Simulation summary

| Formula | Case | Functional | Remark | kB T² d ln k/dT for the reaction from the adsorbed state at 250 °C [eV] | Decadic logarithm of the rate coefficient in s⁻¹ for reaction out of the adsorbed state at 250 °C | log10 of the rate constant of the reverse reaction in s⁻¹ at 250 °C | log10 of the probability of reaction per gas-surface collision at 250 °C |
|---|---|---|---|---|---|---|---|
| SiOCH, modeled as methylated amorphous SiO2 with 2.8 Si-CH3 and 1.4 OH per nm² | reaction O-H* + Ru(EtCp)(NC4H4) → O-Ru(EtCp)* + pyrrole (Ru(EtCp)(NC4H4) = (ethylcyclopentadienyl)(pyrrolyl)ruthenium) at a full inhibitor layer of bis(dimethylamino)dimethylsilane (bound by SiMe2(NMe2)2 + H* → SiC4H12N* + C2H7N; 0.7 per nm²), 1.45 nm² slab cell, gas phase at 10 Pa | transition-state theory on optB88-vdW//r²SCAN+rVV10 | not checked against measurements; from a constrained structure, not a true saddle; one patch of a glass that a learned potential made; the slab may have a lower form; the true top may be higher; with estimated vibrations | 1.10 | 1.2 | 11.3 | -10.4 |